First-principles data

the reaction SiH3Br* → SiH3* + Br* on Si-terminated TaSi2(10-12) by optB88-vdW//rev-vdW-DF2 (remark: not checked against measurements) → reaction energy (each species adsorbed separately) -1.14 eV
the reaction HCOO* → HCO* + O* on Mo(321) by RPBE//rev-vdW-DF2 (remark: not checked against measurements) → reaction energy (each species adsorbed separately) -0.81 eV
α-cristobalite SiO2(101) with a single-silanol density of 4.9 nm⁻², reaction O-AlMe(OiPr)* + NH2 → O-Al(OiPr)(CH2)* + NH3 (hydrogen abstraction by a radical; following O-H* + AlMe2(OiPr) → O-AlMe(OiPr)* + CH4; the grafted Al is bonded to one O and one OH of the surface), 1.63 nm² surface cell by HSE06-D3(BJ)//r2SCAN+rVV10 (remark: not checked against measurements) → reaction energy (from the separated reactants to the separated products) -0.34 eV, reaction energy (from the separated reactants to the adsorbed products, before desorption) -1.03 eV, desorption energy of the gaseous product 0.69 eV
splitting of surface-bound Ir(CH3C(O)CHC(CH2)O)(CO)2 into Ir(CO)2 and CH3C(O)CHC(CH2)O adsorbates on the aluminum/iridium-terminated (110) face of IrAl by r2SCAN+rVV10//rev-vdW-DF2 (remark: this method puts whole depositions too far uphill) → reaction energy (each species adsorbed separately) -0.37 eV
elementary step *Ir(acac)2 → *Ir(acac) + *acac on the Ir(211) facet, acac: acetylacetonate by RPBE//rev-vdW-DF2 (remark: this method puts whole depositions too far uphill) → reaction energy (each species adsorbed separately) -0.79 eV
bare Co(0001) slab, reaction [C2H3O2]* + Ru(tmm)(CO)3 → [C2H3O2]Ru(tmm)(CO)2* + CO (Ru(tmm)(CO)3 = tricarbonyl(trimethylenemethane)ruthenium) at a full inhibitor layer of acetic acid (bound by AcOH → C2H3O2* + ½ H2; 6.8 per nm²), 1.47 nm² surface unit cell by r2SCAN+rVV10 (remark: not checked against measurements) → reaction energy (from the separated reactants to the adsorbed products) 1.05 eV
NH2/NH-terminated amorphous Si3N4 (4.3 NH2/nm², 4.3 NH/nm²), reaction C7H5O2* + H* → PhCOOH at a full inhibitor layer of benzoic acid (bound by PhCOOH + NH2* → C7H5O2* + NH3; 4.3 per nm²), 1.16 nm² surface unit cell by optB88-vdW//r2SCAN+rVV10 (remark: r2SCAN+rVV10 missed its lab check on layers' densities and losses; its edge-sharing tetrahedra may be unusually reactive; one patch of a glass that a learned potential made; other bonds change too; the slab has a lower form) → reaction energy (to the adsorbed products) 2.27 eV, reaction energy (to the separated products) 3.58 eV, desorption energy of the gaseous product 1.32 eV
reaction Hdmap* → dmap* + H* on Ni(111), Hdmap: 1-dimethylamino-2-propanol, dmap: 1-dimethylamino-2-propoxide by rev-vdW-DF2 (remark: not checked against measurements) → reaction energy (each species adsorbed separately) -0.84 eV
bare Cu(111) slab, reaction Mo(NtBu)2(NMe2)2 → Mo(NtBu)2(NMe2)* + NMe2* (Mo(NtBu)2(NMe2)2 = bis(tert-butylimido)bis(dimethylamido)molybdenum), 1.48 nm² surface unit cell by optB88-vdW//r2SCAN+rVV10 (remark: not checked against measurements) → reaction energy (from the separated reactants to the adsorbed products, with the surface annealed) -1.75 eV
RhCl(PF3)2 + Al(CH3)2 → Al(CH3)2Cl + Rh(PF3)2 reaction with all species adsorbed on Al/Rh-terminated RhAl(110) by RPBE//rev-vdW-DF2 (remark: this method puts whole depositions too far uphill) → reaction energy (each species adsorbed separately) -0.97 eV
Rh(211): cyclo[CCH2CH2CHCHCHCH2CH]* → cyclo[CCCH2CH2CHCHCHCH2]* + H* by rev-vdW-DF2 (remark: not checked against measurements) → reaction energy (each species adsorbed separately) -0.58 eV
reaction Ni(tmeda)Cl* → Ni(tmeda)* + Cl* on Si-terminated NiSi2(111), tmeda: tetramethylethylenediamine by optB88-vdW//rev-vdW-DF2 (remark: this method puts whole depositions too far uphill) → reaction energy (each species adsorbed separately) -0.39 eV